Calculated properties

Task: estimate the HSE06 hybrid DFT result for a V_N-Mg_Al pair in AlN (charge -1, spin 1/2, about Cs symmetry, nucleus: N with 4 Al at 1.88 to 1.90 Å, 1.9 Å from the atom with the most spin, mean of 2 alike).
Answer: smallest-magnitude principal value of the ¹⁴N hyperfine tensor 11.5 MHz, ¹⁴N A-tensor eigenvalue of intermediate magnitude 11.7 MHz, largest-magnitude principal value of the ¹⁴N hyperfine tensor 14.9 MHz and core spin-polarisation contribution to the ¹⁴N Fermi contact term -0.77 MHz

Q: What does HSE06 hybrid DFT give for Cu on B's site in BN (F-43m) (charge 0, spin 1, about C2v symmetry, nucleus: N with 4 B at 1.54 to 1.57 Å, 3.93 Å from the atom with the most spin, mean of 4 alike)?
A: The smallest-magnitude principal value of the ¹⁴N hyperfine tensor is 1.07 MHz, the ¹⁴N A-tensor eigenvalue of intermediate magnitude is 1.08 MHz, the largest-magnitude principal value of the ¹⁴N hyperfine tensor is 2.56 MHz and the core spin-polarisation contribution to the ¹⁴N Fermi contact term is -0.40 MHz.

Q: What does HSE06 hybrid DFT give for Cd on Ga's site next to Sc on Ga's site in wurtzite GaN (P63mc) (charge 0, spin 1/2, about Cs symmetry, nucleus: N with 3 Ga at 1.95 Å and 1 Cd at 2.28 Å, with the most spin)?
A: The smallest-magnitude principal value of the ¹⁴N hyperfine tensor is -6.39 MHz, the ¹⁴N A-tensor eigenvalue of intermediate magnitude is -6.39 MHz, the largest-magnitude principal value of the ¹⁴N hyperfine tensor is 78.0 MHz and the core spin-polarisation contribution to the ¹⁴N Fermi contact term is -28.8 MHz.